compound  space group  case  method  result
Si$_2$CGe  P$\bar{4}$m2  Al$_\text{Si}$ (next to 4 C), 12.5% Al doping  TPSS  mean density of states in a window of roughly ±0.4 eV centred on E$_F$ 0.138 states/eV per atom
Sc3InN4  Pm-3m  -  PBE  hole effective mass (harmonic mean over directions) 0.554 m₀; maximum zone-centre phonon frequency ω$_{max}$ of the modelled cell 518.6 cm⁻¹; mixing energy relative to ScN and InN in the Fm$\bar{3}$m structure 55.81 meV per atom
WIrO$_4$  I4$_1$md  Sb$_\text{Ir}$, 25% Sb doping  SCAN  mean density of states in a window of roughly ±0.4 eV centred on E$_F$ 0.444 states/eV per atom
TaWSi$_4$  P$\bar{1}$  -  WC  mean density of states in a window of roughly ±0.4 eV centred on E$_F$ 0.242 states/eV per atom